First-principles data

| Formula | Symmetry | Theory | Result |
|---|---|---|---|
| Cu3BS4 | I-42m, No. 121 | r²SCAN | dNN(B–S) 1.93 angstrom; dNN(Cu–S) 2.25 angstrom |
| NaIF4 | I4/mcm, No. 140 | r²SCAN | dNN(I–F) 2.05 angstrom; dNN(Na–F) 2.51 angstrom |
| SrY3 | P-6m2, No. 187 | r²SCAN | nearest-neighbour Y–Y distance 3.56 angstrom; nearest-neighbour Sr–Sr distance 3.75 angstrom |
| PbEuZr2O6 | Imm2 | r²SCAN | dNN(Zr–O) 2.09 angstrom; dNN(Eu–O) 2.46 angstrom; dNN(Pb–O) 2.58 angstrom |
| CsInI4 | P2_1/c, No. 14 | r2SCAN+rVV10 | dNN(In–I) 2.72 angstrom; dNN(Cs–I) 3.95 angstrom |
| Mg3ZrNi8 | R3m, No. 160 | r²SCAN | nearest-neighbour Ni–Ni distance 2.38 angstrom; dNN(Mg–Ni) 2.75 angstrom; dNN(Zr–Ni) 2.79 angstrom |
| K2Y2HfSe6 | C2/m, No. 12 | r2SCAN+rVV10 | dNN(Hf–Se) 2.70 angstrom; dNN(Y–Se) 2.85 angstrom; dNN(K–Se) 3.25 angstrom |
| CeBr2Cl | Cmcm, No. 63 | r2SCAN+rVV10 | dNN(Ce–Cl) 2.78 angstrom; dNN(Ce–Br) 3.05 angstrom |
| Rb4GaBr7 | C2 | r2SCAN+rVV10 | dNN(Ga–Br) 2.32 angstrom; dNN(Rb–Br) 3.29 angstrom |
| Mn6Rh5Au | Immm, No. 71 | r²SCAN | dNN(Mn–Rh) 2.62 angstrom; dNN(Mn–Au) 2.68 angstrom |
| NaCaPt2P2 | Pmc21 | r²SCAN | dNN(Pt–P) 2.24 angstrom; dNN(Na–P) 3.00 angstrom; dNN(Ca–P) 3.02 angstrom |
| Ba2InTeSe5 | Cmc2_1, No. 36 | r2SCAN+rVV10 | dNN(In–Se) 2.58 angstrom; dNN(Te–Se) 2.58 angstrom; dNN(Ba–Se) 3.25 angstrom |
| Ti3Ga | I4/mmm, No. 139 | r²SCAN | dNN(Ti–Ga) 2.76 angstrom; nearest-neighbour Ti–Ti distance 2.76 angstrom |
| Ba2OSe | Pnma, No. 62 | r2SCAN+rVV10 | dNN(Ba–O) 2.48 angstrom; dNN(Ba–Se) 3.12 angstrom |
| W2MoSi6 | C222 | r²SCAN | nearest-neighbour Si–Si distance 2.55 angstrom; dNN(Mo–Si) 2.57 angstrom; dNN(W–Si) 2.57 angstrom |
| Ni2TaAl | P6_3/mmc, No. 194 | r²SCAN | dNN(Ni–Al) 2.41 angstrom; dNN(Ni–Ta) 2.57 angstrom |
| RbLiHfS3 | Cmcm, No. 63 | r²SCAN | dNN(Li–S) 2.31 angstrom; dNN(Hf–S) 2.57 angstrom; dNN(Rb–S) 3.33 angstrom |
| CsRbHg2F8 | I-4, No. 82 | r²SCAN | dNN(Hg–F) 2.05 angstrom; dNN(Rb–F) 2.85 angstrom; dNN(Cs–F) 2.99 angstrom |
| YSc2S | R3m | r²SCAN | dNN(Sc–S) 2.54 angstrom; dNN(Y–Sc) 3.49 angstrom |
| Ca3Pt2Ge4 | C2/m, No. 12 | r²SCAN | dNN(Pt–Ge) 2.43 angstrom; dNN(Ca–Ge) 3.04 angstrom |
| C28H46Ni | P-1, No. 2 | r2SCAN+rVV10 | dNN(C–H) 1.08 angstrom; nearest-neighbour C–C distance 1.43 angstrom; dNN(Ni–C) 2.16 angstrom |
| C6H4AgN5 | P-1 | r2SCAN+rVV10 | dNN(C–H) 1.08 angstrom; nearest-neighbour N–N distance 1.32 angstrom; dNN(C–N) 1.33 angstrom; nearest-neighbour C–C distance 1.39 angstrom; dNN(Ag–N) 2.23 angstrom |
| Ni8Pt6Zn | P-1 | r²SCAN | dNN(Ni–Pt) 2.54 angstrom; dNN(Pt–Zn) 2.59 angstrom |
| Sr12MgGa6 | Im-3 | r²SCAN | nearest-neighbour Ga–Ga distance 2.47 angstrom; dNN(Sr–Ga) 3.21 angstrom; dNN(Sr–Mg) 4.10 angstrom |
| Y5Al | P4/mmm, No. 123 | r²SCAN | dNN(Y–Al) 3.17 angstrom; nearest-neighbour Y–Y distance 3.54 angstrom |
| MnAuF6 | C2/c | r2SCAN+U | dNN(Mn–F) 1.76 angstrom; dNN(Au–F) 2.08 angstrom |
| CsPu2O6 | P-1, No. 2 | r2SCAN+U | dNN(Pu–O) 1.88 angstrom; dNN(Cs–O) 3.36 angstrom |
| Mn3AlB4 | Pmmm, No. 47 | r²SCAN | nearest-neighbour B–B distance 1.75 angstrom; dNN(Mn–B) 2.16 angstrom; dNN(Al–B) 2.28 angstrom |
| Sc2Au2Ga | P4/mbm, No. 127 | r²SCAN | dNN(Sc–Au) 2.73 angstrom; dNN(Au–Ga) 2.91 angstrom |
| Li10ZnP4S16 | P1, No. 1 | r²SCAN | dNN(P–S) 2.00 angstrom; dNN(Zn–S) 2.32 angstrom; dNN(Li–S) 2.37 angstrom |
| Sc3Mg2Zr3 | Immm, No. 71 | r²SCAN | nearest-neighbour Zr–Zr distance 3.15 angstrom; dNN(Sc–Mg) 3.18 angstrom; dNN(Sc–Zr) 3.18 angstrom |
| Ba3Ga2Ge3 | Cmcm, No. 63 | r²SCAN | dNN(Ga–Ge) 2.59 angstrom; dNN(Ba–Ge) 3.16 angstrom; dNN(Ba–Ga) 3.40 angstrom |